Ru(0001) surface with a 1/4 ML p(2×2) oxygen adlayer in hcp hollow sites, surface Ru atom (bonded to O and 9 Ru, and to N of the adsorbate; 1.0 Å below the adsorbate-free surface's top heavy atom; one of 2 alike) beside the adsorbed product of the step Hf(NMe2)4 → Hf(NMe2)3* + NMe2*, adsorbed at an areal density of 0.99/nm² | RPBE ΔSCF on r²SCAN+rVV10 geometries (remark: its lab check passed, but had no case like this; the product may have lower forms) | Ru 3d5/2 core-level binding energy relative to E_F (calibrated against one experimental peak): 280.21 eV | Ru 3d5/2 CLS relative to the substrate component: 0.21 eV